With r2SCAN+rVV10, we obtain for the Ta$_{\mathrm{V}}$ defect (site 4 of 4) in HfV$_8$Mo$_3$ (P3m1, No. 156) (1 of 24 replaced) a mean density of states in a window of roughly ±0.4 eV centred on E$_F$ of 0.733 states/eV per atom.
With DFT (PBEsol), we obtain for the (11-20) surface of Sn2Ge3SeTe4 (R3m) (6.5 Å film) (remark: doubtful: the cell's symmetry or starting geometry may have kept it from a lower structure) a surface formation energy of 0.44 J/m2.
Calculations on the (100) surface of Na2MgSnSe4 (I-4) (17.2 Å film) with DFT-LDA yield a computed band gap E$_g$ of 1.54 eV.
Calculations on Ta$_4$TiC$_5$ (Immm, No. 71) with r2SCAN meta-GGA yield a formation enthalpy of -0.82 eV/atom.
Calculations on TiNb$_2$Mo$_6$ (P$\bar{1}$, No. 2) with HISS yield a computed band gap E$_g$ of 0.00 eV.
With r2SCAN+D3(BJ)-ATM, we obtain for a (001)-oriented surface of MgSi$_2$O$_5$ (Cmcm, No. 63) (d$_{slab}$ = 4.8 Å) a computed lowest direct band-gap energy E$_{dir}$ of 3.702 eV.
Calculations on a (100)-oriented surface of GaAl$_4$As$_3$Sb$_2$ (I$\bar{4}$m2, No. 119) (d$_{slab}$ = 4.2 Å) with HSE06 hybrid DFT yield a surface formation energy of 0.55 J/m2.
With r2SCAN+SOC, we obtain for a (101)-oriented surface of Ti$_4$Ru$_5$Al (P4/mmm, No. 123) (d$_{slab}$ = 11.9 Å) a workfunction of 3.55 eV.
Calculations on Y$_6$TaO$_{12}$ (R$\bar{3}$, No. 148) with r2SCAN meta-GGA yield a mean density of states in a window of roughly ±0.4 eV centred on E$_F$ of 0.566 states/eV per atom.
With DFT (PBEsol), we obtain for HfBi2 (P4/nmm) (remark: doubtful) a mean density of states in a window of roughly ±0.4 eV centred on E$_F$ of 0.361 states/eV per atom.
Calculations on a (001)-oriented surface of IrInO$_4$ (P2/c, No. 13) (d$_{slab}$ = 5.3 Å) with HISS+SOC yield a valence band maximum below the vacuum level of 7.63 eV.
Calculations on a neutral Sn vacancy (site 2 of 6) in Sn6Ge3Si (Cm) (30-atom cell) with r2SCAN meta-GGA yield a mean density of states in a window of roughly ±0.4 eV centred on E$_F$ of 0.243 states/eV per atom.
Calculations on monoclinic Pb$_2$CoTeO$_6$ (C2/m, No. 12) with DFT (PBEsol) yield a computed E$_{LUMO}$ − E$_{HOMO}$ of 0.071 eV.
Calculations on a (0001)-oriented surface of Sc$_3$S$_2$ (R$\bar{3}$c, No. 167) (d$_{slab}$ = 5.8 Å) with HSE06 hybrid DFT yield a computed band gap E$_g$ of 0.00 eV.
Calculations on the Ni$_{\mathrm{Co}}$ defect in CoSn$_2$ (I4/mcm, No. 140) (1 of 8 replaced) with r2SCAN meta-GGA yield a lattice parameter a of 6.313 Å, a cell parameter along the c axis of 5.446 Å, a mean dopant-site bond length (CN = 10) of 2.733 Å and a relative change in mean atomic volume of 0.414 %.
Calculations on Ga4AlAsSb4 (Cm) with r2SCAN+D3(BJ)-ATM+SOC yield a harmonic mean of the directional hole effective masses of 0.065 m_0.